Computed values

## HgZnPb₂As₄ (I-4, tetragonal)
PET-OMat-S (machine-learned potential) results
formation energy: 0.1 eV/atom

## Al3Ni2 (Immm), +2% biaxial strain in the (100) plane, other dimensions held
r2SCAN results
lowest optical phonon at the zone centre (negative if imaginary): 81.91 cm⁻¹